{"compound": "GaAl3N3P", "space_group": "No. 38", "system": "uniaxial strain ∥ [010]: -1.5%", "method": "GGA-PBEsol", "strain energy per atom [meV/atom]": 1.961, "uniaxial stress (+ tensile, − compressive) [GPa]": -3.275}
{"compound": "B3 beryllium sulfide", "system": "(001)-plane biaxial strain: +3%", "method": "MS-PBEl", "strain energy per atom [meV/atom]": 13.43, "mean in-plane stress (negative in compression) [GPa]": 4.811}
{"compound": "InGa4AlSb6", "space_group": "No. 156", "system": "ε = -4.5% along [11-20], all other strain components zero", "method": "SOGGA", "strain energy per atom [meV/atom]": 18.59, "uniaxial stress (+ tensile, − compressive) [GPa]": -4.648}
{"compound": "platinum(II) sulfide (PtS)", "space_group": "No. 84", "system": "(001)-plane biaxial strain: +0.75%", "method": "SevenNet-l3i5 (machine-learned potential)", "strain energy per atom [meV/atom]": 1.112, "mean in-plane stress (negative in compression) [GPa]": 1.313}
{"compound": "InGa3As4", "space_group": "No. 25", "system": "biaxially strained by +1% in the (010) plane, cell otherwise fixed", "method": "r2SCAN+D4", "strain energy per atom [meV/atom]": 2.495, "mean in-plane stress (negative in compression) [GPa]": 1.638}
{"compound": "Mg2CdZn2O5", "space_group": "No. 166", "system": "uniaxial strain ∥ [1-100]: +0.75%", "method": "r²SCAN", "strain energy per atom [meV/atom]": 0.348, "uniaxial stress (+ tensile, − compressive) [GPa]": 1.595}
{"compound": "Ag2HgGeTe4", "space_group": "No. 121", "system": "(100)-plane biaxial strain: +1%", "method": "GGA-PBEsol", "strain energy per atom [meV/atom]": 0.818, "mean in-plane stress (negative in compression) [GPa]": 0.417}
{"compound": "sulphur trioxide (SO3)", "space_group": "No. 14", "system": "(001)-plane biaxial strain: +2.25%", "method": "SevenNet-l3i5+D3(BJ) (machine-learned potential)", "strain energy per atom [meV/atom]": 1.552, "mean in-plane stress (negative in compression) [GPa]": 0.774}
{"compound": "yttrium niobate (YNbO4)", "space_group": "No. 13", "system": "ε = +2.4% along [100], all other strain components zero", "method": "r²SCAN", "strain energy per atom [meV/atom]": 6.895, "uniaxial stress (+ tensile, − compressive) [GPa]": 7.434}
{"compound": "zinc hexafluorotitanate (ZnTiF6)", "space_group": "No. 225", "system": "biaxially strained by +3% in the (001) plane, cell otherwise fixed", "method": "PET-MAD-S 1.6 (machine-learned potential)", "strain energy per atom [meV/atom]": 16.11, "mean in-plane stress (negative in compression) [GPa]": 5.317}
{"compound": "Cs2NaInI4", "space_group": "No. 10", "system": "biaxially strained by +3% in the (001) plane, cell otherwise fixed", "method": "MACE-MPA-0 (machine-learned potential)", "strain energy per atom [meV/atom]": 5.930, "mean in-plane stress (negative in compression) [GPa]": 0.599}
{"compound": "tantala (Ta2O5)", "space_group": "No. 65", "system": "biaxially strained by +2% in the (001) plane, cell otherwise fixed", "method": "r²SCAN", "strain energy per atom [meV/atom]": 19.76, "mean in-plane stress (negative in compression) [GPa]": 10.90}